Within SevenNet-0 (machine-learned potential), K2TiWO6 [P4/mmm, No. 123] is found to have a shear modulus (Hill average) of 102.6 GPa, a Young's modulus (Hill average) of 253.4 GPa, an elastic constant C11 of 381.6 GPa, an elastic constant C12 of 81.38 GPa, an elastic constant C13 of 66.59 GPa and an elastic constant C33 of 265.4 GPa.